Computed values

When NiRh8 (space group I4/mmm, #139) is calculated with r2SCAN, the mean atoms-in-molecules (AIM) basin volume for Ni is 10.5 Å^3 and the mean atoms-in-molecules (AIM) basin volume for Rh is 13.8 Å^3.
When Na3Si17 (space group Fd-3m) is calculated with r2SCAN, the mean atoms-in-molecules (AIM) basin volume for Na is 10.9 Å^3 and the mean atoms-in-molecules (AIM) basin volume for Si is 21.5 Å^3.
We ran r2SCAN+rVV10 on KNa5I6 (space group C2/m) and found that its mean atoms-in-molecules (AIM) basin volume for K is 21.1 Å^3, its mean atoms-in-molecules (AIM) basin volume for Na is 10.4 Å^3 and its mean atoms-in-molecules (AIM) basin volume for I is 56.6 Å^3.
When Ti2Ir5Ge (space group Pbam, #55) is calculated with r2SCAN, the mean atoms-in-molecules (AIM) basin volume for Ti is 8.4 Å^3, the mean atoms-in-molecules (AIM) basin volume for Ir is 17.2 Å^3 and the mean atoms-in-molecules (AIM) basin volume for Ge is 11.9 Å^3.
When Ag2PdPt3S8 (space group P2/m, #10) is calculated with r2SCAN, the mean atoms-in-molecules (AIM) basin volume for Ag is 20.4 Å^3, the mean atoms-in-molecules (AIM) basin volume for Pd is 14.3 Å^3, the mean atoms-in-molecules (AIM) basin volume for Pt is 17.3 Å^3 and the mean atoms-in-molecules (AIM) basin volume for S is 20.6 Å^3.
When PbHgCl4 (space group C2/c) is calculated with r2SCAN+rVV10, the mean atoms-in-molecules (AIM) basin volume for Pb is 23.0 Å^3, the mean atoms-in-molecules (AIM) basin volume for Hg is 21.5 Å^3 and the mean atoms-in-molecules (AIM) basin volume for Cl is 29.2 Å^3.
When Cs2MnPu2Se6 (space group C2/m, #12) is calculated with r2SCAN+rVV10, the mean atoms-in-molecules (AIM) basin volume for Cs is 38.2 Å^3, the mean atoms-in-molecules (AIM) basin volume for Mn is 12.7 Å^3, the mean atoms-in-molecules (AIM) basin volume for Pu is 20.1 Å^3 and the mean atoms-in-molecules (AIM) basin volume for Se is 36.1 Å^3.
When lutetium tantalate (LuTaO4) (space group P21/c, #14) is calculated with r2SCAN, the mean atoms-in-molecules (AIM) basin volume for Lu is 11.8 Å^3, the mean atoms-in-molecules (AIM) basin volume for Ta is 9.0 Å^3 and the mean atoms-in-molecules (AIM) basin volume for O is 13.0 Å^3.
We ran r2SCAN on TiCo3B2 (space group P6/mmm, #191) and found that its mean atoms-in-molecules (AIM) basin volume for Ti is 9.9 Å^3, its mean atoms-in-molecules (AIM) basin volume for Co is 10.8 Å^3 and its mean atoms-in-molecules (AIM) basin volume for B is 7.6 Å^3.
When NbAu4Zn3 (space group P4/mmm, #123) is calculated with r2SCAN, the mean atoms-in-molecules (AIM) basin volume for Nb is 14.6 Å^3, the mean atoms-in-molecules (AIM) basin volume for Au is 19.9 Å^3 and the mean atoms-in-molecules (AIM) basin volume for Zn is 11.5 Å^3.
We ran r2SCAN on Ni3GaGe3 (space group R-3, #148) and found that its mean atoms-in-molecules (AIM) basin volume for Ni is 12.7 Å^3, its mean atoms-in-molecules (AIM) basin volume for Ga is 13.4 Å^3 and its mean atoms-in-molecules (AIM) basin volume for Ge is 16.5 Å^3.
We ran r2SCAN on La2Y3Au4 (space group P21/c, #14) and found that its mean atoms-in-molecules (AIM) basin volume for La is 25.5 Å^3, its mean atoms-in-molecules (AIM) basin volume for Y is 16.6 Å^3 and its mean atoms-in-molecules (AIM) basin volume for Au is 34.7 Å^3.
When Ba2Au4ZnGe3 (space group P-4m2) is calculated with r2SCAN, the mean atoms-in-molecules (AIM) basin volume for Ba is 25.2 Å^3, the mean atoms-in-molecules (AIM) basin volume for Au is 25.5 Å^3, the mean atoms-in-molecules (AIM) basin volume for Zn is 15.6 Å^3 and the mean atoms-in-molecules (AIM) basin volume for Ge is 19.4 Å^3.
When Cs3AuO2 (space group P21/c, #14) is calculated with r2SCAN+rVV10, the mean atoms-in-molecules (AIM) basin volume for Cs is 34.8 Å^3, the mean atoms-in-molecules (AIM) basin volume for Au is 30.8 Å^3 and the mean atoms-in-molecules (AIM) basin volume for O is 16.6 Å^3.
We ran r2SCAN+rVV10 on In2Bi3 (space group P1, #1) and found that its mean atoms-in-molecules (AIM) basin volume for In is 26.5 Å^3 and its mean atoms-in-molecules (AIM) basin volume for Bi is 34.7 Å^3.
When Ca2Rh5GaSi2 (space group P4/mbm, #127) is calculated with r2SCAN, the mean atoms-in-molecules (AIM) basin volume for Ca is 11.9 Å^3, the mean atoms-in-molecules (AIM) basin volume for Rh is 19.8 Å^3, the mean atoms-in-molecules (AIM) basin volume for Ga is 14.0 Å^3 and the mean atoms-in-molecules (AIM) basin volume for Si is 10.5 Å^3.
We ran r2SCAN on Ni6GeS2 (space group I4mm, #107) and found that its mean atoms-in-molecules (AIM) basin volume for Ni is 10.5 Å^3, its mean atoms-in-molecules (AIM) basin volume for Ge is 12.4 Å^3 and its mean atoms-in-molecules (AIM) basin volume for S is 17.5 Å^3.
When Mg8Ga3Sn2 (space group Cmmm) is calculated with r2SCAN, the mean atoms-in-molecules (AIM) basin volume for Mg is 8.1 Å^3, the mean atoms-in-molecules (AIM) basin volume for Ga is 40.5 Å^3 and the mean atoms-in-molecules (AIM) basin volume for Sn is 56.1 Å^3.
When CaLa2Ni8Pt (space group R-3m, #166) is calculated with r2SCAN, the mean atoms-in-molecules (AIM) basin volume for Ca is 12.4 Å^3, the mean atoms-in-molecules (AIM) basin volume for La is 19.5 Å^3, the mean atoms-in-molecules (AIM) basin volume for Ni is 14.0 Å^3 and the mean atoms-in-molecules (AIM) basin volume for Pt is 21.1 Å^3.
We ran r2SCAN on PaNiAs (space group P-6m2, #187) and found that its mean atoms-in-molecules (AIM) basin volume for Pa is 20.7 Å^3, its mean atoms-in-molecules (AIM) basin volume for Ni is 14.4 Å^3 and its mean atoms-in-molecules (AIM) basin volume for As is 18.9 Å^3.
We ran r2SCAN+rVV10 on SrBi2Cu2O4Se2 (space group I4/mmm) and found that its mean atoms-in-molecules (AIM) basin volume for Sr is 15.7 Å^3, its mean atoms-in-molecules (AIM) basin volume for Bi is 21.6 Å^3, its mean atoms-in-molecules (AIM) basin volume for Cu is 13.0 Å^3, its mean atoms-in-molecules (AIM) basin volume for O is 14.4 Å^3 and its mean atoms-in-molecules (AIM) basin volume for Se is 27.3 Å^3.
When tungsten diarsenide (WAs2) (space group C2/m, #12) is calculated with r2SCAN, the mean atoms-in-molecules (AIM) basin volume for W is 14.7 Å^3 and the mean atoms-in-molecules (AIM) basin volume for As is 18.2 Å^3.
We ran r2SCAN on Fe3Pd (space group P4/mmm, #123) and found that its mean atoms-in-molecules (AIM) basin volume for Fe is 11.5 Å^3 and its mean atoms-in-molecules (AIM) basin volume for Pd is 16.7 Å^3.
We ran r2SCAN+rVV10 on La6Bi3AsTe2 (space group C2/m, #12) and found that its mean atoms-in-molecules (AIM) basin volume for La is 24.7 Å^3, its mean atoms-in-molecules (AIM) basin volume for Bi is 45.9 Å^3, its mean atoms-in-molecules (AIM) basin volume for As is 38.6 Å^3 and its mean atoms-in-molecules (AIM) basin volume for Te is 43.3 Å^3.
When Sr3In2Ga9 (space group Immm, #71) is calculated with r2SCAN, the mean atoms-in-molecules (AIM) basin volume for Sr is 19.3 Å^3, the mean atoms-in-molecules (AIM) basin volume for In is 26.1 Å^3 and the mean atoms-in-molecules (AIM) basin volume for Ga is 22.8 Å^3.
We ran r2SCAN+rVV10 on SrGeSe2 (space group C2/c, #15) and found that its mean atoms-in-molecules (AIM) basin volume for Sr is 19.5 Å^3, its mean atoms-in-molecules (AIM) basin volume for Ge is 22.0 Å^3 and its mean atoms-in-molecules (AIM) basin volume for Se is 35.7 Å^3.
We ran r2SCAN+rVV10 on Tm2Te5 (space group Cmcm) and found that its mean atoms-in-molecules (AIM) basin volume for Tm is 16.4 Å^3 and its mean atoms-in-molecules (AIM) basin volume for Te is 33.6 Å^3.
When BaP2 (space group Pc, #7) is calculated with r2SCAN+rVV10, the mean atoms-in-molecules (AIM) basin volume for Ba is 27.1 Å^3 and the mean atoms-in-molecules (AIM) basin volume for P is 26.4 Å^3.
We ran r2SCAN on LaScAg (space group P4/nmm, #129) and found that its mean atoms-in-molecules (AIM) basin volume for La is 29.3 Å^3, its mean atoms-in-molecules (AIM) basin volume for Sc is 14.0 Å^3 and its mean atoms-in-molecules (AIM) basin volume for Ag is 38.3 Å^3.
We ran r2SCAN on MgIr4Zn2Sn (space group P4/mmm, #123) and found that its mean atoms-in-molecules (AIM) basin volume for Mg is 4.7 Å^3, its mean atoms-in-molecules (AIM) basin volume for Ir is 19.8 Å^3, its mean atoms-in-molecules (AIM) basin volume for Zn is 10.1 Å^3 and its mean atoms-in-molecules (AIM) basin volume for Sn is 12.9 Å^3.
We ran r2SCAN on PdPtGe4 (space group Pnc2, #30) and found that its mean atoms-in-molecules (AIM) basin volume for Pd is 18.4 Å^3, its mean atoms-in-molecules (AIM) basin volume for Pt is 21.5 Å^3 and its mean atoms-in-molecules (AIM) basin volume for Ge is 17.0 Å^3.
When Sc12Co6Pt (space group Im-3, #204) is calculated with r2SCAN, the mean atoms-in-molecules (AIM) basin volume for Sc is 13.4 Å^3, the mean atoms-in-molecules (AIM) basin volume for Co is 23.2 Å^3 and the mean atoms-in-molecules (AIM) basin volume for Pt is 39.6 Å^3.